Calculated properties

Compound & Case & experiment & Functional & Remark & Result \\
\hline
Re(0001) on Hf-ended SrHfO3(010) (orthorhombic perovskite structure) & - & - & r²SCAN+rVV10 & this method failed a lab check: a work of adhesion's change between two substrates & work of separation (WoS) 1.57 J m-2; W$_{ad}$ (capped at 2γ_metal) 1.57 J m-2; Young contact angle θ$_{Y}$ 121 ° \\
film of HfN on 4H-SiC(000$\bar{1}$) & - & - & r²SCAN & - & interfacial energy γ 0.65 J m-2 \\
I-42d AgInSe2(103) on I-42d CuAlTe2(103), fit 2 & - & - & r²SCAN+rVV10 with dielectric-dependent hybrid r²SCAN band edges & not checked against measurements & VBO (AgInSe$_{2}$ relative to CuAlTe$_{2}$) -0.57 eV; CBO (AgInSe$_{2}$ relative to CuAlTe$_{2}$) -1.76 eV \\
A15 Nb$_{3}$Te(110)/monoclinic Lu$_{2}$WO$_{6}$(001) & - & - & r²SCAN+rVV10 & this method failed a lab check: work of separation & work of interfacial separation 3.38 J m-2 \\
GaSb/InAs heterojunction on In$_{0.0625}$Al$_{0.9375}$Sb(001) & - & the interface of GaSb with InAs: valence band offset 0.51 eV (GaSb's edge is the higher, broken-gap lineup; from measured gap break plus InAs gap); the interface of InAs with GaSb: conduction band offset 0.88 eV (GaSb's edge is the higher, 300 K) & HSE06 with spin–orbit coupling & - & CBO (InAs relative to GaSb) -0.789 eV; VBO (GaSb relative to InAs) 0.511 eV; calculated band gap of GaSb 0.417 eV; calculated band gap of InAs 0.139 eV \\
VPd3 on InAs(110) & - & - & r²SCAN & - & interfacial energy γ 0.10 J m-2 \\
cubic YB$_{12}$(111)/cubic LaNi$_{2}$(111) & - & - & r²SCAN+rVV10 & - & work of interfacial separation 4.71 J m-2; shortest interatomic distance across the interface 2.19 Å; ΔΦ (YB$_{12}$ relative to LaNi$_{2}$) 2.71 eV \\
P21/m TiS3(001) on I41/a AgTcO4(001) & - & - & r²SCAN+rVV10 with HSE06 band edges & - & VBO (TiS$_{3}$ relative to AgTcO$_{4}$) 1.65 eV; CBO (TiS$_{3}$ relative to AgTcO$_{4}$) 0.22 eV \\
interface between crystalline WZr and HfO$_{2}$, interfacial oxygen 7 nm⁻² & - & - & r²SCAN & a learned potential made the glass & Φ$_{m}$,vac (separated metal slab) 3.723 eV; unrelaxed work of separation 3.043 J m-2 \\
hexagonal MoC(10$\bar{1}$0)/cubic PbS(100) & - & - & r²SCAN+rVV10 & - & shortest interatomic distance across the interface 1.77 Å; interface dipole potential 1.35 eV \\
ZrSeS/Bi$_{2}$Te$_{3}$ van der Waals heterostructure & - & - & r²SCAN+rVV10 with HSE06 band edges & this method failed a lab check: barrier for holes & VBO (Bi$_{2}$Te$_{3}$ relative to ZrSeS) 0.530 eV \\
Al$_{0.75}$In$_{0.25}$As/Ga$_{0.1875}$In$_{0.8125}$P heterojunction on InP(110) & - & - & HSE06 with spin–orbit coupling & - & CBO (Ga0.1875In0.8125P relative to Al0.75In0.25As) -0.500 eV; VBO (Al0.75In0.25As relative to Ga0.1875In0.8125P) 0.097 eV; calculated band gap of Al0.75In0.25As 1.713 eV; calculated band gap of Ga0.1875In0.8125P 1.310 eV \\
film of Nb$_{3}$Os on α-Ga$_{2}$O$_{3}$(11$\bar{2}$0) & - & - & r²SCAN with HSE06 band edges & this method failed its lab check & n-type Schottky barrier height 0.63 eV; p-type Schottky barrier height 4.00 eV \\
AlSb/Ga$_{0.1875}$Al$_{0.8125}$Sb heterojunction on InAs$_{0.875}$Sb$_{0.125}$(001) & - & - & HSE06 with spin–orbit coupling & - & CBO (Ga0.1875Al0.8125Sb relative to AlSb) 0.001 eV; VBO (AlSb relative to Ga0.1875Al0.8125Sb) -0.086 eV; calculated band gap of AlSb 1.506 eV; calculated band gap of Ga0.1875Al0.8125Sb 1.422 eV \\
Cd$_{0.6875}$Hg$_{0.3125}$S/ZnTe$_{0.75}$S$_{0.25}$ heterojunction on InP(001) & - & - & HSE06 with spin–orbit coupling & - & CBO (ZnTe0.75S0.25 relative to Cd0.6875Hg0.3125S) 1.303 eV; VBO (Cd0.6875Hg0.3125S relative to ZnTe0.75S0.25) -0.956 eV; calculated band gap of Cd0.6875Hg0.3125S 1.474 eV; calculated band gap of ZnTe0.75S0.25 1.821 eV \\
rhombohedral NaTmS$_{2}$(10$\bar{1}$4) on an orthorhombic SrBi$_{2}$Ta$_{2}$O$_{9}$(100) substrate & - & - & r²SCAN+rVV10 with HSE06 band edges & 4f levels left out & VBO (NaTmS$_{2}$ relative to SrBi$_{2}$Ta$_{2}$O$_{9}$) 1.46 eV; CBO (NaTmS$_{2}$ relative to SrBi$_{2}$Ta$_{2}$O$_{9}$) 0.89 eV \\
cubic YN(100) on a cubic Ag$_{2}$O(100) substrate & - & - & r²SCAN+rVV10 with HSE06 band edges & - & VBO (YN relative to Ag$_{2}$O) 0.76 eV; CBO (YN relative to Ag$_{2}$O) 0.79 eV \\
tetragonal PdS(001)/orthorhombic Te$_{2}$SO$_{7}$(010) & - & - & r²SCAN+rVV10 & - & work of interfacial separation 0.07 J m-2; shortest interatomic distance across the interface 2.24 Å; interface dipole potential 0.75 eV \\
Si$_{0.8}$Al$_{0.2}$N$_{1.27}$/4H-SiC interface & - & - & r²SCAN with hybrid band edges & a learned potential made the glass & valence band discontinuity (hole barrier) 0.589 eV \\
Si$_{0.5}$Ge$_{0.5}$/Ge(001) heterojunction with an interfacial Ge or Si atom replaced by Se & 0.78×10¹⁴ atoms/cm² & - & r²SCAN & the alloy is an ordered stand-in & ΔE$_{seg}$ (bulk Ge → interface) -0.13 eV; impurity segregation energy (interface minus bulk Si$_{0.5}$Ge$_{0.5}$) 0.07 eV \\
film of Be$_{4}$B on ZnO(10$\bar{1}$0) & - & - & r²SCAN with HSE06 band edges & this method failed its lab check & n-type Schottky barrier height -0.35 eV; p-type Schottky barrier height 2.85 eV \\
Y$_{0.8}$Hf$_{0.2}$O$_{0.97}$N$_{0.42}$/GaN interface & - & - & dielectric-dependent PBE0 & a learned potential made the glass & calculated insulator bandgap E$_{g}$ 3.953 eV \\
interface between Ca$_{3}$Ti and Al$_{2}$O$_{3}$ & - & - & r²SCAN with HSE06 band edges & a learned potential made the glass; doubtful & p-type Schottky barrier height 5.18 eV \\
Zr$_{0.8}$Zn$_{0.2}$O$_{1.8}$/GaN interface & - & - & dielectric-dependent PBE0 & a learned potential made the glass & calculated insulator bandgap E$_{g}$ 5.420 eV \\
C in place of Ge at the interface of NiGe(001) on Ge(001) & 1.03×10¹⁴ per cm² & - & r²SCAN & another sort of site lies lower; the Fermi level reaches a band edge; an idealized interface; this method failed its lab check & electron Schottky barrier height shift, doped minus undoped -0.06 eV \\
TaPt3 on diamond(111) & - & - & r²SCAN & - & interfacial energy γ 4.04 J m-2 \\
Ir(001)/zircon-type ScPO$_{4}$(100) & - & - & r²SCAN+rVV10 with HSE06 band edges & - & n-type Schottky barrier height 2.84 eV \\
Cmcm TiSi2(010) on P-4m2 InGaAs2(100) [zincblende (110)] & - & - & r²SCAN+rVV10 & - & shortest interatomic distance across the interface 2.41 Å; interface dipole potential -1.02 eV \\
rhombohedral Sb$_{2}$Te$_{2}$Se(0001)/rhombohedral CdCN$_{2}$(01$\bar{1}$2) & - & - & r²SCAN+rVV10 & - & work of interfacial separation 0.39 J m-2; shortest interatomic distance across the interface 3.19 Å; interface dipole potential -0.23 eV \\
rhombohedral MgCN$_{2}$(11$\bar{2}$0) on an orthorhombic AlInN$_{2}$(010) [wurtzite (10-10)] substrate & - & - & r²SCAN+rVV10 with HSE06 band edges & - & VBO (MgCN$_{2}$ relative to AlInN$_{2}$) -0.77 eV; CBO (MgCN$_{2}$ relative to AlInN$_{2}$) 1.74 eV \\
crystalline Cu on amorphous ZrO2 with 7 O/nm² between them & - & - & r²SCAN & a learned potential made the glass & Φ$_{m}$,vac (separated metal slab) 5.256 eV; unrelaxed work of separation 2.913 J m-2 \\
Y in place of Ni at the interface of NiSi(001) on Si(001) & 1.12×10¹⁴ per cm² & - & r²SCAN & another sort of site lies lower; the contact is strongly strained; an idealized interface; this method failed its lab check & impurity segregation energy (interface minus bulk NiSi) -3.10 eV \\